Calculated properties

| Crystal | Space group | Case | Method | Remark | Result |
|---|---|---|---|---|---|
| HfPt₆Cu | P4/mmm, #123 | neutral interstitial hydrogen atom, 32 atoms/cell | SOGGA | - | density of states within about 0.4 eV of the Fermi energy 0.731 states/eV per atom |
| Sr₂CoO₂Cl₂ | I4/mmm, #139 | - | WC | - | density of states within about 0.4 eV of the Fermi energy 0.439 states/eV per atom; degree of spin polarisation around EF -81.44 %; maximum spin magnetic moment on a single atom 2.154 Bohr magnetons |
| CaAg₅F₈ | I-4, #82 | - | DFT-LDA | - | density of states within about 0.4 eV of the Fermi energy 0.481 states/eV per atom |
| Sc₆IrAg₅ | C2/m, #12 | neutral scandium-on-silver antisite (site 2 of 3), 36 atoms/cell | HSE06 hybrid DFT | - | density of states within about 0.4 eV of the Fermi energy 0.602 states/eV per atom |
| YbCu₄Cd | F-43m, #216 | - | v2-sregTM | doubtful | density of states within about 0.4 eV of the Fermi energy 0.490 states/eV per atom |
| TiMoSiGe | Pmm2, #25 | indium dopant on a germanium site, on 1 of 8 sublattice sites | HSE06 hybrid DFT | - | density of states within about 0.4 eV of the Fermi energy 0.458 states/eV per atom |
| Mg9In2Al | P4/mmm | neutral N interstitial, 48-atom cell | DFT (PBEsol) | - | density of states within about 0.4 eV of the Fermi energy 0.411 states/eV per atom |
| ordered NbNiGe₀.₅Si₀.₅ | P4mm, #99 | molybdenum dopant on a niobium site (next to 4 Ge, 4 Nb, 4 Ni and 1 Si), on 1 of 8 sublattice sites | BEEF-vdW | - | density of states within about 0.4 eV of the Fermi energy 0.705 states/eV per atom |
| Ti₂InN MAX phase | - | barium dopant on a titanium site, on 1 of 16 sublattice sites | r2SCAN meta-GGA | - | density of states within about 0.4 eV of the Fermi energy 0.547 states/eV per atom |
| LuNi4Cd | F-43m | neutral Ni vacancy, 24-atom cell | MGGAC | - | density of states within about 0.4 eV of the Fermi energy 0.807 states/eV per atom |
| Hf₈CN₇ | P2/m, #10 | - | r2SCAN-L | - | density of states within about 0.4 eV of the Fermi energy 0.226 states/eV per atom |
| RuRhAl12 | Amm2 | neutral Al vacancy (next to 9 Al, 1 Rh and 1 Ru), 28-atom cell | r2SCAN meta-GGA | - | density of states within about 0.4 eV of the Fermi energy 0.273 states/eV per atom |